First-principles data

Calculations on CsCl-type RuSi (Pm-3m) with rSCAN yield a density of states within about 0.4 eV of the Fermi energy of 0.131 states/eV per atom.
With PBEsol, we obtain for LiAgSe (P2₁, No. 4) a bulk modulus B of 48 GPa.
Calculations on Nb₃VC₂(112̄0) surface (P3m1, No. 156) (d_slab = 6.2 Å) with PET-OMAD-S (machine-learned potential) yield a surface energy of 3.10 J m-2.
With r²SCAN, we obtain for Ga₆NP₂As₃ (Cm, No. 8) a cell volume per atom of 19.7 Å^3/atom.
Calculations on Mg₃SSe₂(101̄0) surface (P3̄m1, No. 164) (d_slab = 13.1 Å) with r²SCAN yield a valence band maximum below the vacuum level of 4.62 eV.
With PBE, we obtain for a neutral nitrogen interstitial defect in hexagonal close-packed Mg (36-atom supercell, referenced to the pure elements) an E_f of -1.15 eV.
Calculations on CaH2 (P42/mnm) with PBE yield a G_Hill of 13.13 GPa, an E_Hill of 35.38 GPa, a C11 of 39.00 GPa, a C12 of 37.21 GPa, a C13 of 27.18 GPa and a C33 of 102.3 GPa.
Calculations on a 2D form of WSSe (R3m, No. 160) (4-layer) with PBE+D3(BJ) yield a cleavage energy Ecl of 0.67 J m-2.
Measurements on bulk MgSe (zinc blende, F-43m) find a band gap of 4.05 eV (300 K). With PBEsol, we obtain for wurtzite MgSe(112̄0) surface (d_slab = 6.3 Å) a calculated band gap of 2.83 eV.
With LDA, we obtain for BaSnS₂ (P2₁/c, No. 14) a min. internuclear distance of 2.508 Å.
Calculations on NbMo2TiN4 (P2/m) with TPSS yield a density of states within about 0.4 eV of the Fermi energy of 0.329 states/eV per atom.
In the lab, the (110) surface of Cu (Fm-3m) shows a work function of 4.7 eV (fcc, (110) face). Calculations on fcc Cu(110) surface (d_slab = 3.8 Å) with PBE+D3(BJ) yield a work function Φ of 4.49 eV.
With PBE, we obtain for Hg₂ZnTe₂S (Cm, No. 8) a G_Hill of 16.58 GPa, an E_Hill of 43.85 GPa, a highest phonon frequency at q = 0 for the cell used in the calculation of 274.6 cm⁻¹, a mixing enthalpy with respect to Imm2 Hg₂ZnTe₃ and Imm2 Hg₂ZnS₃ of 17.39 meV atom⁻¹, a polycrystalline Poisson's ratio ν (Hill average) of 0.323 and a longitudinal wave velocity of the polycrystalline aggregate of 3.053 km/s.
With PBEsol, we obtain for a neutral arsenic-site vacancy (site 4 of 6) in Ga₅BAs₆ (P3m1, No. 156) (supercell size: 48 atoms) (remark: doubtful: the moment doesn't fit the electron count, so bands are partly filled on this k-mesh) a total spin magnetic moment of the cell of 0.556 Bohr magnetons and a maximum spin magnetic moment on a single atom of 0.106 Bohr magnetons.
Calculations on CdZnCl₄ (C2/m, No. 12) with PBE+D3(BJ) yield a softest optical mode frequency at q = 0 (negative if unstable) of 55.89 cm⁻¹.
With LDA, we obtain for a sheet of CdCl2-type CoCl2 (R-3m) (2 layers) a maximum spin magnetic moment on a single atom of 2.465 Bohr magnetons.
Calculations on tin substituting for indium (site 1 of 2) in In₂GaAlS₆ (R3, No. 146) (sublattice concentration 1/6) with BLYP (remark: doubtful) yield a total spin magnetic moment of the cell of 0.241 Bohr magnetons and a maximum spin magnetic moment on a single atom of 0.049 Bohr magnetons.
Calculations on a thin (100)-oriented layer of PdNiGeSi (~8 Å thick, indexed on the ordered crystal's axes, outermost Ge replaced by Pt) with optB88-vdW yield a calculated band gap of 0.00 eV.
Calculations on niobium substituting for tungsten (next to 4 Mo and 4 W) in Ta₂W₃Mo₂ (Fmm2, No. 42) (doped with 8.33% niobium) with r²SCAN yield a density of states within about 0.4 eV of the Fermi energy of 0.504 states/eV per atom.
Calculations on a thin (010)-oriented layer of WMo₂ (~9 Å slab cut parallel to {110} of the cubic parent structure, with Re occupying the outermost Mo sites) with r²SCAN yield a work function Φ of 4.93 eV.
With rigid-ion Morse (force field), we obtain for BaCaZr₂O₆ (Fm3̄m, No. 225) a cell volume per atom of 14.4 Å^3/atom.
Calculations on a neutral titanium-site vacancy in Ba₂ZrTiO₆ (Fm3̄m, No. 225) (supercell size: 40 atoms) with mBJ (remark: doubtful: the moment doesn't fit the electron count, so bands are partly filled on this k-mesh) yield a total spin magnetic moment of the cell of 3.354 Bohr magnetons and a maximum spin magnetic moment on a single atom of 0.505 Bohr magnetons.
Calculations on zirconium substituting for tantalum in AlTaO₄ (P2/c, No. 13) (sublattice concentration 1/4) with PBEsol (remark: doubtful: the moment doesn't fit the electron count, so bands are partly filled on this k-mesh) yield a total spin magnetic moment of the cell of 0.863 Bohr magnetons and a maximum spin magnetic moment on a single atom of 0.085 Bohr magnetons.
Calculations on Ge substituting for Ga (site 1 of 2) in beta-Ga2Se3 (Cc) (8.33% Ge) with LDA (remark: doubtful) yield a total spin magnetic moment of the cell of 0.000 Bohr magnetons and a maximum spin magnetic moment on a single atom of 0.000 Bohr magnetons.